When a (100) slab of CaY2As2 in P4/mbm (11.6 Å thick) is calculated with HLE17, the calculated band gap is 0.00 eV.

When a (100) slab of Ni2CuAl in I-4m2 (3.6 Å thick) is calculated with PBEsol, the calculated band gap is 0.00 eV.

We ran HISS+SOC on a sheet of BiTe2Br4 in P-1 (layer count 2) and found that its calculated band gap is 1.62 eV.

We ran HSE06 on Hf4C3 in R-3m and found that its calculated band gap is 0.00 eV.

We ran HSE06 on Sc4SbTeSeS in P2/m and found that its calculated band gap is 0.00 eV.

We ran HSE06 on Ni6TiGe4 in P-6m2 and found that its calculated band gap is 0.00 eV.

We ran MS1 on the (0001) surface of Sc4HfAl2 in R-3m (14.5 Å film) and found that its calculated band gap is 0.00 eV.

We ran r2SCAN+rVV10 on a (100) slab of La4Cu2O in I4/mmm (9.8 Å thick) and found that its calculated band gap is 0.00 eV.

We ran r2SCAN on a (110) film of ScAu (about 14 Å thick, with Mn for the outermost Sc) and found that its calculated band gap is 0.00 eV.

When Ag2Cu7 in Immm is calculated with PBEsol, the calculated band gap is 0.00 eV.

When a (100) slab of MgCd2S2Se in Imm2 (10.4 Å thick) is calculated with r2SCAN+SOC, the calculated band gap is 2.33 eV.

When RuPN in Pmn21 is calculated with OFR2 (remark: doubtful: the gap is so narrow that the bands may be crossed or inverted), the calculated band gap is 0.03 eV.